RPBE on r2SCAN+rVV10 geometries predicts that a shorted metal-ferroelectric-metal structure of Pca2_1 Hf₀.₅Zr₀.₅O₂(001) with Mo(110) as top and bottom electrodes (8 cation planes thick, ordered alloy, bcc Mo strained to fit the film, abrupt single-domain model, polarization counted from cubic fluorite, with 1/2 O removed and 1/2 N added for each outermost cation at its top interface, at the top electrode) (remark: the same calculation in r2SCAN+rVV10 missed its lab check; includes any change in the interface's bonding) has a change in the electron barrier on polarization switching (pointing away from the electrode minus toward it) of 0.01 eV.

RPBE on r2SCAN+rVV10 geometries gives FE Hf₀.₅Zr₀.₅O₂ (orthorhombic, Pca21, (001) orientation) contacted on both sides by TaN(001) electrodes shorted together (8 cation planes thick, ordered alloy, rock-salt TaN strained to fit the film, abrupt single-domain model, polarization counted from cubic fluorite) (remark: the same calculation in r2SCAN+rVV10 missed its lab check; the electrode is strained by up to 6.9%; includes any change in the interface's bonding) a change in the electron barrier on polarization switching (pointing away from the electrode minus toward it) of 0.44 eV.

RPBE on r2SCAN+rVV10 geometries gives a shorted metal-ferroelectric-metal structure of Pca2_1 Hf₀.₅Zr₀.₅O₂(001) with W(110) as top and bottom electrodes (8 cation planes thick, ordered alloy, bcc W strained to fit the film, abrupt single-domain model, polarization counted from cubic fluorite, with 1/2 F added for each outermost cation at its top interface, at the bottom electrode) (remark: the same calculation in r2SCAN+rVV10 missed its lab check; includes any change in the interface's bonding) a change in the electron barrier on polarization switching (pointing away from the electrode minus toward it) of -0.41 eV.